First-principles data

H transfer from adsorbed CH3C(O)CHC(CH2)O to the Ni/Si-terminated NiSi(010) surface (unit cell with b < a < c) to give CH2C(O)CHC(CH2)O* and H* by r2SCAN+rVV10//rev-vdW-DF2 (remark: not checked against measurements) → reaction energy (each species adsorbed separately) -0.04 eV
gaseous SeO2(OH)⁺, singlet, cation of: hydroxodioxoselenium by ωB97X-D3(BJ) → Hirshfeld charge on the Se atom 1.01 e, least positive Hirshfeld charge on one lone O on the central Se -0.11 e, most positive Hirshfeld charge on one lone O on the central Se -0.09 e, Hirshfeld charge on the hydroxo ligand 0.20 e
amorphous In-Ga-Zn oxide (In:Ga:Zn = 3:1:2), O atom (neighbours Ga at 1.89 Å (which has 5 O), In at 2.14 Å (6 O), In at 2.21 Å (6 O), In at 2.37 Å (5 O)), defect-free, quenched sample 7 by LAK ΔSCF on r2SCAN geometries (remark: not checked against measurements; a learned potential made the glass) → core-level O 1s binding-energy shift (relative to its element's mean in the defect-free film) -0.22 eV
the reaction MoOCl4* + Si* → MoOCl3* + SiCl* on Mo(110) precovered with 10.7 Si per nm², 1.12 nm² cell by harmonic transition-state theory on RPBE//rev-vdW-DF2 (remark: the surface itself rearranges; an adsorbed state may be short-lived; it may split as it lands; a ligand has nearly left the adsorbed molecule; only an estimate, as no saddle converged; may be too fast, as any rise to the separated fragments isn't counted) → log10 of the forward rate constant in s⁻¹ (200 °C, per site at unit coverages) 5.8, log10 of the forward rate constant in s⁻¹ (300 °C, per site at unit coverages) 6.9, log10 of the forward rate constant in s⁻¹ (400 °C, per site at unit coverages) 7.7
V_O–S complex near the a-Al2O3/a-InGaZn4O7 interface, 0.1 Å into the a-Al2O3 from interface 1 by HISS (remark: one site in one model; the defect moves or rebonds away from this site; its depth differs with its charge; the same calculation in HSE06 missed its lab check) → transition level above valence band of amorphous InGaZn4O7 (+4/+2) 1.33 eV
bare Co(0001), surface Co atom (bonded to 9 Co, and to C and Pt of the adsorbate; 0.2 Å above the adsorbate-free surface's top heavy atom; one of 2 alike) beside reacted Pt(MeCp)Me3 (split into C7H10Pt (on Co) and 2 × CH3 (on Co)), coverage 1.19 per nm² by r2SCAN on r2SCAN+rVV10 geometries (remark: other products may be lower) → Bader charge of Co (ground state) 0.13 e, Bader charge of Co (with the core hole, counting its charge) 0.02 e, local spin moment of Co (ground state) 1.69 μB, local spin moment of Co (with the core hole) 0.37 μB, range of the initial-state Co 2p3/2 shifts over the like atoms (highest less lowest) 0.09 eV
diamond cubic elemental silicon (Fd-3m, #227), Al at a substitutional site paired with In at a substitutional site, lowest-energy configuration for each charge state by HSE06 → change in formation energy at a hydrostatic volume change of -1.5% (charge 0) 161 meV, change in formation energy at a hydrostatic volume change of +1.5% (charge 0) -160 meV, change in formation energy at -2% biaxial strain in the (001) plane in the most favourable orientation (charge 0) 196 meV, change in formation energy at +2% biaxial strain in the (001) plane in the most favourable orientation (charge 0) -317 meV, change in formation energy at -1% strain under uniaxial stress along [110] in the most favourable orientation (charge 0) -3 meV, change in formation energy at +1% strain under uniaxial stress along [110] in the most favourable orientation (charge 0) -112 meV
hydroxylated m-HfO2(-111) with 2.3 terminal and 2.3 bridging OH groups per nm², band of the torsion of OH bonded to Hf (mixed with the motion of the slab's own bonds; one mode per cell) at the reacting site before the step O-H* + Hf(OMe)4 → O-Hf(OMe)3* + MeOH, slab model with a cell area of 1.3 nm² by PBEsol (remark: not checked against measurements; less sure, as it couples to atoms that were held) → infrared intensity (per cell, field normal to the surface) 29 km/mol
gas-phase reaction Ti(NMe2)4 + NH3 → Ti(NH2)(NMe2)3 + HNMe2 by ωB97M-V//PBE0-D3(BJ) (remark: not checked against measurements) → reaction enthalpy at 298 K 10.5 kJ/mol, Gibbs energy of reaction at 298 K and 1 bar 0.0 kJ/mol, Gibbs energy of reaction at 500 K and 1 bar -10 kJ/mol, Gibbs energy of reaction at 700 K and 1 bar -19 kJ/mol
MoO2Cl2 on the (111) face of fluorinated bixbyite Y2O3 with 3.1 bridging F/nm², adsorbed without dissociation, 0.52/nm² by r2SCAN+rVV10 (remark: not checked against measurements; at best metastable, as a reacted form is lower in r2SCAN+rVV10) → adsorption energy (negative if bound) -2.61 eV
gas-phase dissociation CoCp → Co + Cp by r2SCAN-D4//ωB97X-D3(BJ) (remark: not checked against measurements) → bond dissociation energy at 0 K 2.87 eV
F-atom loss on electron ionization of gaseous CHF2CF2 (products: C2HF3⁺ + F + 2 e⁻), parent molecule: 1,1,2,2-tetrafluoroethyl radical by r2SCAN-D4//ωB97X-D3(BJ) (remark: not checked against measurements) → thermochemical threshold energy at 0 K 12.40 eV
free pair of neutral chlorine and iridium atoms, in the lowest electronic state located by scalar-relativistic r2SCAN → highest occupied orbital energy (1.3 Å apart) -5.34 eV, highest occupied orbital energy (1.4 Å apart) -5.41 eV, highest occupied orbital energy (1.5 Å apart) -5.57 eV, highest occupied orbital energy (1.6 Å apart) -5.47 eV, highest occupied orbital energy (1.8 Å apart) -5.17 eV, highest occupied orbital energy (2 Å apart) -5.43 eV
La,Nb-codoped polar orthorhombic HfO2 (Pca2₁) with 6.25% La and 6.25% Nb on the cation sites, single-domain (001) epitaxial film at 0% in-plane biaxial strain, single Hf28La2Nb2O64 SQS, 1 ∥ long axis, 3 ∥ polarization defined relative to the fluorite phase by r2SCAN+rVV10 (remark: not checked against measurements) → elastic constant C11 365 GPa, elastic constant C22 398 GPa, elastic constant C33 379 GPa, elastic constant C23 134 GPa, elastic constant C13 110 GPa, elastic constant C12 146 GPa
gaseous MoCp2Me2⁻, doublet, anion of: bis(cyclopentadienyl)dimethylmolybdenum by r2SCAN-D4//ωB97X-D3(BJ) → electronic energy of the quartet relative to the doublet 0.18 eV
the aqueous cleavage of the Si-O bond of SiF3-OSiH3 (a cluster model of SiO2) by OH⁻ with N(CH3)4⁺, 3 further explicit waters, etchant at 1 mol/L, its parts already together, associative path by ωB97M-V/SMD//B3LYP-D4 (remark: this method missed its lab check) → gas-phase electronic part of the Gibbs energy barrier at 25 °C 103.1 kJ/mol, continuum solvation part of the Gibbs energy barrier at 25 °C -35.0 kJ/mol, zero-point part of the Gibbs energy barrier at 25 °C -5.2 kJ/mol, thermal enthalpy part of the Gibbs energy barrier at 25 °C -7.3 kJ/mol, entropic (-TΔS) part of the Gibbs energy barrier at 25 °C 16.2 kJ/mol
CH2CHC* → CHCHC* + H* on the Al-terminated Al3Ta(110) surface by RPBE//rev-vdW-DF2 → activation barrier from the adsorbed reactant 1.20 eV
HfCp(NMe2)3 adsorbed on hydroxylated wurtzite ZnO(10-10), with 3.0 terminal OH, 3.0 bridging OH and 3.0 H2O per nm², coverage 0.75 per nm², intact by ωB97M-V//r2SCAN+rVV10 (remark: not checked against measurements; at best metastable, as a reacted form is lower in r2SCAN+rVV10) → adsorption energy (negative if bound) -1.01 eV
gas-phase reaction Al(CH3CH(CH3)O)(CH3)2 + Si(OCH3)(OSiH3)3 → Al(OSi(OSiH3)3)(CH3)2 + CH3CH(CH3)OCH3, second reactant: a molecular model of a methoxy group; surface modeled: silica by PBE0-D3(BJ)//ωB97X-D3(BJ) (remark: not checked against measurements; the new group bends back onto the metal, which a surface may not allow) → reaction enthalpy at 298 K -47.6 kJ/mol
gaseous Ti(C7H7)(C5H4Me) (C7H7 has SMILES C1=CC=C[CH-]C=C1), from the crystal with space group P21/c, 4 formula units per primitive cell, hypothetical packing copied from the Zr analogue by r2SCAN on geometries relaxed in each spin → energy of the S = 1 state relative to the S = 0 state 103 kJ/mol
a-Si3N4 slab terminated by NH2 (4.3 nm⁻²) and NH (4.3 nm⁻²), reaction N-[C4H8O]* + Hf(NMe2)4 → N-Hf(NMe2)3* + [C4H8O]NMe2* (Hf(NMe2)4 = tetrakis(dimethylamido)hafnium) at a full inhibitor layer of butanal (bound by butanal → C4H8O*; 0.9 per nm²), 1.16 nm² periodic slab model by r2SCAN+rVV10 (remark: not checked against measurements; its edge-sharing tetrahedra may be unusually reactive; one patch of a glass that a learned potential made; the slab has a lower form) → transition-state energy (relative to the separated reactants) 1.19 eV, activation barrier (from the adsorbed state) 2.38 eV, reaction energy (from the separated reactants to the adsorbed products) -0.34 eV
SrRu2Ge2 (I4/mmm, #139), geometry optimized at the r²SCAN level by LAK + Boltzmann transport with a constant mean free path (remark: the same calculation in r2SCAN missed its lab check; the mean Hall coefficient's sign depends on the scattering that is assumed) → ordinary weak-field Hall coefficient at 295 K (negative if electron-like) (field along a) -8.93 ×10⁻¹⁰ m³/C, ordinary weak-field Hall coefficient at 295 K (negative if electron-like) (field along c) 7.31 ×10⁻¹⁰ m³/C, ordinary weak-field Hall coefficient at 295 K (negative if electron-like) (averaged over directions) -3.52 ×10⁻¹⁰ m³/C
Ru(CO) on O/Ru(0001) at an O precoverage of 11.8 atoms/nm², periodic surface cell of 1.02 square nanometres by rev-vdW-DF2 → shortest bond from adsorbate Ru to surface Ru 2.43 Å, Ru-C bond length within the adsorbate 1.86 Å, C-O bond length within the adsorbate 1.15 Å
carborundum (SiC) (F-43m, #216), interstitial H at the Si core of the Lomer edge dislocation, Burgers vector 1/2⟨110⟩, line along ⟨110⟩, glide plane (001), core structure: 5/7 ring, one defect per 12.3 Å of line by HSE06 on r2SCAN geometries (remark: the same calculation in r2SCAN missed its lab check in Si; the crystal between the cell's cores is strongly sheared) → binding energy to the dislocation (positive if they attract, Fermi level 0.34 eV above the valence band) 2.21 eV, binding energy to the dislocation (positive if they attract, Fermi level 2.18 eV above the valence band) 1.62 eV